compound  system  method  remark  result
splitting of CH3NH* into CH3* and NH* on the RuAl(100) surface with aluminum as the outermost layer  -  harmonic transition-state theory on r²SCAN+rVV10//rev-vdW-DF2  the same calculation in rev-vdW-DF2 missed its lab check on barriers  log10 k_fwd (s⁻¹) at 200 °C -10.3; log10 k_fwd (s⁻¹) at 300 °C -6.0; log10 k_fwd (s⁻¹) at 400 °C -3.0; log10 of the backward rate constant in site⁻¹ s⁻¹ at 300 °C and unit coverages -7.6
cubic boron monoarsenide  vacancy on the B sublattice, -3 charge state, 1 × 10²⁰ defects per cm³, at 300 K within the relaxation time approximation, excluding scattering by free carriers  r²SCAN + T-matrix and Boltzmann transport  this method missed its lab check on dopants that give free carriers; a lower structure may have been missed; this charge state may not be the stable one  upper cutoff frequency for 50% of the cumulative phonon thermal conductivity 1.9 THz; phonon MFP at 50% thermal conductivity accumulation 610 nm
vapor-phase conversion of SiCl4 and SiH(CH3)3 into SiHCl3 and SiCl(CH3)3 by exchange of ligands  -  transition-state theory with Eckart tunneling on PBE0-D3(BJ)//ωB97X-D3(BJ)  not checked against measurements  log₁₀[k∞(100 °C)/(cm³ molec⁻¹ s⁻¹)] -35.9; log₁₀[k∞(200 °C)/(cm³ molec⁻¹ s⁻¹)] -31.3; log₁₀[k∞(300 °C)/(cm³ molec⁻¹ s⁻¹)] -28.3; log₁₀[k∞(400 °C)/(cm³ molec⁻¹ s⁻¹)] -26.2
Ti adatom on the Si/Ti-terminated (001) surface of FeB-type TiSi  ideal bulk truncation, energetically most favorable termination  RPBE + transition-state theory with r²SCAN vibrations  the same calculation in r2SCAN missed its lab check on pure metals' adatoms; its lowest form is Ti on Si's site plus Si adatom; uses lower magnetic states in which it wasn't relaxed; this ideal face wouldn't be stable in equilibrium  log10 of the defect diffusivity along [010] in cm²/s at 300 °C -7.4; base-10 logarithm of the surface mass-transport coefficient δD in cm³ s⁻¹ in the [010] direction at 100 °C, stoichiometric material -36.6; base-10 logarithm of the surface mass-transport coefficient δD in cm³ s⁻¹ in the [010] direction at 300 °C, stoichiometric material -27.5; base-10 logarithm of the surface mass-transport coefficient δD in cm³ s⁻¹ in the [010] direction at 400 °C, stoichiometric material -24.9